Calculated properties

crystal, space group, system, theory, remark, electron effective mass [m0], measured
ScNbO4, I-4m2, -, PBE, doubtful, 0.48, -
Ce2SnO6, P-3m1, -, optB88-vdW, -, 2.28, -
SnGe2O6, C2, -, r2SCAN, -, 0.40, -
SnS2 (tin disulfide), -, 2D sheet, PBE, -, 0.40, -
Ga6AlP4As3, R3m, -, WC, -, 0.09, -
W3MoS8, Imm2, +1% uniaxial strain along [100], vdW-DF-cx, doubtful, 0.57, -
Pb2ZrHfO6, P4/mmm, same cell size and shape as Pb2ZrTiO6, PBE, -, 0.26, -
SiO2 (silica), Imma, (100) plane strained biaxially by -0.8%, r2SCAN, -, 0.63, "SiO2 (amorphous): electron mass 0.5 m_e (film, tunnelling effective mass, thermally grown thin oxide, Fowler-Nordheim tunnelling)"
TaNbO5, Pmn21, -, PBEsol+U, -, 0.51, -
Zn5S3Se2, R3m, +3% [0001]/[1-100] shear strain, PBEsol, -, 0.14, -
Cs2SnBr3I3, Fmm2, +3% [001]/[010] shear strain, MS2, -, 0.29, -
AlBN2, P-3m1, -, revPBE+D3(BJ), doubtful: it relaxed to a cell whose proportions differ from the given one's by over 8%, 0.63, -
SnSiO4, P2, [100] axis strained uniaxially by +3%, PBEsol, -, 0.45, -
Hf2SiN4, I-42d, -, PBE, -, 0.56, -
AlGaB2N4, Amm2, [001] axis strained uniaxially by +1%, r2SCAN, -, 0.47, -
Sc4In2GaAlN8, Cm, [010] axis strained uniaxially by +1.5%, PBEsol, doubtful, 0.43, -
Mg2ZnO3, P-3m1, [0001] axis strained uniaxially by +3%, PBEsol, -, 0.28, -
AgAlMo2O8, P2, -, PBE, doubtful, 3.52, -
InGaAl8P10, Cm, -, PBE+D3(BJ), doubtful, 0.34, -
GaAlS3, Cm, -, PBE, -, 0.19, -
SnZnSeTe, P3m1, -, PBEsol+U+SOC, -, 0.32, -
cubic hafnium oxide, Fm-3m, 3 GPa, PBEsol, -, 0.81, -
Ge2TeSe, -, 2D sheet, RPBE, -, 0.11, -
Zn3SeTe2, P3m1, -, r2SCAN, -, 0.13, -
WMoS4, -, "2D sheet, in-plane εxx = εyy = +1.5%", GFN1-xTB (tight binding), -, 0.46, -
Sn2GeSiO8, Pm, -1.5% biaxial strain in the (001) plane, PBEsol, -, 0.25, -
YAlO3 (yttrium orthoaluminate), Imma, "ε_biax = +2% in the (001) plane, all other strains zero", PBEsol, -, 0.81, -
GeSi3O8, P3, 3 GPa, PBEsol, -, 0.60, -
Ba2TiSnO6, P4/mmm, (100) plane strained biaxially by -0.8%, PBE, doubtful, 0.70, -
Sc2Ge2Te5, P-3m1, -, r2SCAN+rVV10, doubtful, 0.47, -
GaAl4As5, Cm, [001] axis strained uniaxially by -2%, r2SCAN, doubtful, 0.32, -
Zn2SSe, P-4m2, -, GLLB-SC, -, 0.15, -